Calculated properties

With PBEsol, we obtain for the La-Ag-Zn compound LaAg2Zn in R-3m, No. 166 a stiffness matrix element C13 of 50.34 GPa, a stiffness matrix element C33 of 82.09 GPa, a stiffness matrix element C44 of 25.35 GPa, a Poisson's ratio ν_H in the Hill approximation of 0.340, a polycrystalline longitudinal elastic wave velocity v_l of 3.609 km s⁻¹ and a transverse acoustic velocity v_T in polycrystalline form of 1.778 km s⁻¹.
With r2SCAN+D3(BJ)-ATM, we obtain for Cd2HgSSe2 in Cmc21, No. 36 a ΔE_f of -0.59 eV/atom.
With PBEsol, we obtain for a Sn atom occupying an In lattice site in gadolinium indium oxide Gd3InO6 in Cmc21, No. 36 (site fraction 1/4) a lattice parameter a of 8.987 Å, a cell length b of 11.22 Å, a lattice constant c of 5.607 Å, a mean dopant–neighbour distance over the 4 closest atoms of 2.083 Å and a volume change per atom of 0.136 %.
Calculations on a (100)-oriented surface of Ca-Ag-Ga compound CaAg2Ga2 in P4/nmm, No. 129 (4.3 Å thick film) with r2SCAN (remark: doubtful) yield a D(E) averaged from about 0.2 eV below to about 0.2 eV above E_F of 0.617 states/eV per atom.
Calculations on a Cu atom occupying a Ru lattice site (next to 6 Co and 6 Ru) in Ru-Co-Ni compound Ru2Co3Ni2 in R3m, No. 160 (x_Cu = 12.5%) with r2SCAN yield a lattice parameter a of 2.551 Å, a lattice constant c of 43.51 Å, a mean dopant–neighbour distance over the 12 closest atoms of 2.575 Å and a volume change per atom of -1.101 %.
Calculations on a Mg atom occupying an In lattice site (10-fold site) in Rh-In compound RhIn5 in I4/mcm, No. 140 (site fraction 1/20) with PET-OMat-S (machine-learned potential) yield an energy of substitution of -0.43 eV.
With r2SCAN, we obtain for a Sn atom occupying a Nb lattice site in niobium carbide Nb2C in P-3m1, No. 164 (site fraction 1/18) a D(E) averaged from about 0.4 eV below to about 0.4 eV above E_F of 0.382 states/eV per atom.
Calculations on a Cd atom occupying a Mg lattice site in Mg-W-Pt compound MgWPt2 in P4/mmm, No. 123 (site fraction 1/8) with r2SCAN yield a D(E) averaged from about 0.4 eV below to about 0.4 eV above E_F of 0.476 states/eV per atom.
Calculations on a Si atom occupying an Al lattice site (site 1 of 3) in In-Al compound InAl5 in P4/mmm, No. 123 (site fraction 1/20) with PBEsol yield a D(E) averaged from about 0.4 eV below to about 0.4 eV above E_F of 0.406 states/eV per atom.
Calculations on a neutral O interstitial in In3N2P in Cc (36-atom cell, from the pure elements) with HSE06 (remark: doubtful: it includes the strain energy of another functional's geometry) yield a formation energy E_f of -0.87 eV.
With HSE06, we obtain for the ruthenium silicide Ru2Si in Pnma, No. 62 a calculated bandgap energy of 0.00 eV.
Calculations on a (110)-oriented surface of Ba-Ca-Mg compound BaCa2Mg in P4mm, No. 99 (11.6 Å thick film) with r2SCAN (remark: doubtful) yield a D(E) averaged from about 0.2 eV below to about 0.2 eV above E_F of 1.281 states/eV per atom.